DFT results

| Formula | Symmetry | Functional | Calculated band gap [eV] | experimental value |
|---|---|---|---|---|
| ZrAuAl | #216 | HSE | 0.86 | - |
| K$_2$TlFeF$_6$ | #14 | HSE | 4.17 | - |
| B1 lithium fluoride | - | HSE | 11.67 | band gap = 13.6 eV (direct, at zone centre) |
| Cu2AuGe4 | C2/m | r²SCAN | 0.00 | - |
| Na$_4$MgTeO$_6$ | #5 | HSE | 4.60 | - |
| Pd$_2$AgCd$_3$ | #123 | r²SCAN | 0.00 | - |
| Sr$_3$Te$_4$O$_{11}$ | #2 | HSE | 4.38 | - |
| C4H3BrClN3 | P21/c | HSE | 4.13 | - |